When potassium bismuth copper bromide (KBiCuBr6) [C2] is calculated with r²SCAN+U+rVV10, the computed smallest direct gap is 1.00 eV and the computed Eg (with SOC) is 0.85 eV.
When BaAu2GeTe4 [I222] is calculated with HSE06, the computed smallest direct gap is 0.06 eV, the computed Eg (with SOC) is 0.07 eV and the computed SOC-corrected minimum direct gap is 0.07 eV.
We ran HSE06 on strontium calcium zinc phosphide (SrCaZnP2) [Cmc21] and found that its computed smallest direct gap is 1.83 eV and its computed Eg (with SOC) is 1.55 eV.
When CaBi2InO6 [R3] is calculated with r²SCAN, the computed smallest direct gap is 0.77 eV and the computed Eg (with SOC) is 0.17 eV.
We ran HSE06 on potassium barium iodide (K2BaI4) [C2/m] and found that its computed smallest direct gap is 4.64 eV, its computed Eg (with SOC) is 4.23 eV and its computed SOC-corrected minimum direct gap is 4.44 eV.
When cesium europium magnesium sulfide (CsEuMgS3) [Cmcm] is calculated with HSE06, the computed smallest direct gap is 1.55 eV.
When calcium manganese hydride (Ca2MnH6) [Fm-3m] is calculated with HSE06, the computed smallest direct gap is 2.14 eV.
We ran HSE06 on Na3BeAlSi2O8 [P21212] and found that its computed smallest direct gap is 6.22 eV and its computed Eg (with SOC) is 6.22 eV.